DFT results

Formula & Space group & Case & Functional & Heat of formation [eV/atom] \\
\hline
Ni3Sn-type ZrNi$_{3}$ & - & - & r2SCAN meta-GGA & -0.44 \\
Ba$_{2}$BiSb$_{2}$ & Immm & - & r²SCAN+rVV10 & -1.02 \\
La$_{3}$FeO$_{6}$ & Cmc2$_{1}$ & - & r2SCAN meta-GGA & -3.23 \\
Sn$_{2}$Te$_{5}$ & C2/m & - & r²SCAN+rVV10 & -0.09 \\
Mg$_{5}$CdS$_{6}$ & P31m & - & r2SCAN meta-GGA & -1.51 \\
Hg$_{5}$O$_{2}$F$_{5}$ & P$\bar{1}$ & - & r²SCAN+rVV10 & -1.17 \\
Mg$_{6}$AgIn$_{3}$ & P2$_{1}$/m & - & r²SCAN+rVV10 & -0.11 \\
SrMg$_{2}$N$_{2}$ & P$\bar{3}$m1 & - & optB86b-vdW & -0.88 \\
BaMg$_{2}$Se$_{3}$ & Immm & - & r²SCAN+rVV10 & -1.75 \\
Fe2Al2Sb2O9 & Pbam & - & r²SCAN+U & -2.17 \\
AlTi2O5 & C2/m & no spin & r2SCAN meta-GGA & -3.24 \\
LaSnSbO6 & #149 & - & r2SCAN meta-GGA & -2.35 \\
Li3OCl & Pm-3m & - & r2SCAN meta-GGA & -1.99 \\
La2AlSi3 & Imm2 & - & r2SCAN meta-GGA & -0.72 \\
TaMo$_{3}$ & Immm & - & r2SCAN meta-GGA & -0.13 \\
Hf$_{2}$ZrPb & Cmcm & - & r2SCAN meta-GGA & -0.21 \\